Calculated properties

DD-PBE0 on HSE06 geometries predicts that B on Al's site next to Sc on Al's site in wurtzite AlN (P63mc) (charge -1, spin 1/2, about C1 symmetry, nucleus: Al with 4 N at 1.90 to 1.94 Å, 2.84 Å from the atom with the most spin) has an e²qQ/h of ²⁷Al of -2.03 MHz and a site spin magnetisation (Voronoi-cell integration) of 0.122 electrons. HSE06 gives the Cl_O–Zr_Al complex in α-alumina (R-3c, no. 167) (charge +1, spin 1/2, about C1 symmetry, nucleus: Al with 6 O at 1.84 to 2.00 Å, 3.46 Å from the atom with the most spin) an e²qQ/h of ²⁷Al of -4.82 MHz, a quadrupolar asymmetry parameter ηQ of 0.41, a site spin magnetisation (Voronoi-cell integration) of 0.005 electrons, a s contribution to the site's PAW-sphere spin magnetisation of 0.002 electrons, an atomic p spin population ρp (PAW sphere) of 0.002 electrons and a Nd↑ − Nd↓ in the atom's PAW sphere of 0.001 electrons.